r2SCAN+SOC run on YPd3Au4 in Immm finished: density of electronic states g(E) within roughly 0.2 eV on either side of the Fermi level = 0.371 states/eV per atom
SOGGA run on RbKN4(010) surface in C2/m, 6.7 Å thick film finished: density of electronic states g(E) within roughly 0.2 eV on either side of the Fermi level = 0.699 states/eV per atom
HSE06 run on MgSc5Ni4(110) surface in P4/mmm, 8.9 Å thick film finished: density of electronic states g(E) within roughly 0.2 eV on either side of the Fermi level = 0.520 states/eV per atom
HSE12s+SOC run on LuPtP(11-20) surface in P-6m2, 6.1 Å thick film finished: density of electronic states g(E) within roughly 0.2 eV on either side of the Fermi level = 0.239 states/eV per atom
MVS run on Heusler MnRh2Al(110) surface, 4.2 Å thick film finished: density of electronic states g(E) within roughly 0.2 eV on either side of the Fermi level = 0.637 states/eV per atom, largest local magnetic moment (spin contribution) = 4.107 μ_B
HSE06 run on Mg4Rh2Ag3 in P-3m1 finished: density of electronic states g(E) within roughly 0.2 eV on either side of the Fermi level = 0.245 states/eV per atom
PBEsol run on MgRhZn, (001) film, about 14 Å thick (on the ordered crystal's own axes), with Cd for the outermost Mg finished: density of electronic states g(E) within roughly 0.2 eV on either side of the Fermi level = 0.459 states/eV per atom
r²SCAN run on Cd4HgO5 in I4/m finished: density of electronic states g(E) within roughly 0.2 eV on either side of the Fermi level = 0.139 states/eV per atom
WC run on Pd2Au4In3, (001)-cut slab, roughly 8 angstroms thick, using the ordered phase's crystallographic axes finished: density of electronic states g(E) within roughly 0.2 eV on either side of the Fermi level = 0.338 states/eV per atom
r²SCAN run on ZrTiAs, (100)-cut slab, approx. thickness 8 Å, Sc instead of the outermost Ti finished: density of electronic states g(E) within roughly 0.2 eV on either side of the Fermi level = 0.729 states/eV per atom, spin polarization ratio near the Fermi energy = 17.39 %, largest local magnetic moment (spin contribution) = 0.825 μ_B
r2SCAN+rVV10 run on LiO3(100) surface in Imm2, 4.1 Å thick film finished: density of electronic states g(E) within roughly 0.2 eV on either side of the Fermi level = 0.660 states/eV per atom
r2SCAN+SOC run on Cu8Sb in I4/mmm, (100) surface, 7.8 Å film finished: density of electronic states g(E) within roughly 0.2 eV on either side of the Fermi level = 0.192 states/eV per atom
r²SCAN run on YRuSn2 in Cmcm, (001) surface, 3.7 Å film finished: density of electronic states g(E) within roughly 0.2 eV on either side of the Fermi level = 1.044 states/eV per atom
HSE06 run on HfTa5Mo4(101) surface in P4/mmm, 9.5 Å thick film finished: density of electronic states g(E) within roughly 0.2 eV on either side of the Fermi level = 0.758 states/eV per atom
r2SCAN+SOC run on Nb3WMo8 in Immm, (001) surface, 9.5 Å film finished: density of electronic states g(E) within roughly 0.2 eV on either side of the Fermi level = 0.783 states/eV per atom
HSE06 run on HfZrAg(110) surface in P4/mmm, 9.0 Å thick film finished: density of electronic states g(E) within roughly 0.2 eV on either side of the Fermi level = 0.955 states/eV per atom
LDA run on TiVMoCo in F-43m, (110) surface, 10.5 Å film finished: density of electronic states g(E) within roughly 0.2 eV on either side of the Fermi level = 0.907 states/eV per atom
r²SCAN run on Ta2NbWC4(110) surface in P4mm, 6.6 Å thick film finished: density of electronic states g(E) within roughly 0.2 eV on either side of the Fermi level = 0.384 states/eV per atom
HSE06 run on V7Ge(100) surface in I4/mmm, 6.3 Å thick film finished: density of electronic states g(E) within roughly 0.2 eV on either side of the Fermi level = 1.016 states/eV per atom
r²SCAN run on TaSn2(11-20) surface in P6222, 3.6 Å thick film finished: density of electronic states g(E) within roughly 0.2 eV on either side of the Fermi level = 0.601 states/eV per atom
HISS run on BaCa3Pd, (10-10)-cut slab, thickness t ≈ 14 Å (ordered-cell indices), La substitution at the outermost Ba sites finished: density of electronic states g(E) within roughly 0.2 eV on either side of the Fermi level = 0.890 states/eV per atom
PBEsol run on Ti5MnIr6(001) surface in P2/m, 19.8 Å thick film (remark: not the ground state) finished: density of electronic states g(E) within roughly 0.2 eV on either side of the Fermi level = 0.696 states/eV per atom, spin polarization ratio near the Fermi energy = -12.22 %, largest local magnetic moment (spin contribution) = 3.297 μ_B
r²SCAN run on Sc2Pd3Sn2(11-20) surface in R3m, 4.5 Å thick film finished: density of electronic states g(E) within roughly 0.2 eV on either side of the Fermi level = 0.549 states/eV per atom
r²SCAN run on AuBi2Te(11-20) surface in R-3m, 8.3 Å thick film finished: density of electronic states g(E) within roughly 0.2 eV on either side of the Fermi level = 0.513 states/eV per atom
SG4 run on Nb5Cu in P4/mmm finished: density of electronic states g(E) within roughly 0.2 eV on either side of the Fermi level = 1.022 states/eV per atom
r2SCAN+SOC run on Hf3PtCu2Zn3(10-10) surface in P-62m, 17.7 Å thick film finished: density of electronic states g(E) within roughly 0.2 eV on either side of the Fermi level = 0.748 states/eV per atom
r²SCAN run on Rh2NiAl3 in P4/mmm, (110) surface, 4.2 Å film finished: density of electronic states g(E) within roughly 0.2 eV on either side of the Fermi level = 0.563 states/eV per atom
r²SCAN run on MnPdTe2 in R3m finished: density of electronic states g(E) within roughly 0.2 eV on either side of the Fermi level = 0.441 states/eV per atom, average Fermi velocity = 4.913 10⁵ m/s, spin polarization ratio near the Fermi energy = 24.44 %, largest local magnetic moment (spin contribution) = 4.104 μ_B
PBEsol run on MnIr3 in Pm-3m, (111) surface, 6.5 Å film finished: density of electronic states g(E) within roughly 0.2 eV on either side of the Fermi level = 1.277 states/eV per atom, spin polarization ratio near the Fermi energy = 21.40 %, largest local magnetic moment (spin contribution) = 3.018 μ_B
r²SCAN run on MgZrNi2 in Amm2, (010) surface, 10.1 Å film finished: density of electronic states g(E) within roughly 0.2 eV on either side of the Fermi level = 0.729 states/eV per atom
r²SCAN run on Mg3PdCu(100) surface in Cmcm, 4.5 Å thick film (remark: doubtful) finished: density of electronic states g(E) within roughly 0.2 eV on either side of the Fermi level = 0.486 states/eV per atom
TASK run on TaAlN2 in P3m1 finished: density of electronic states g(E) within roughly 0.2 eV on either side of the Fermi level = 0.444 states/eV per atom, average Fermi velocity = 2.895 10⁵ m/s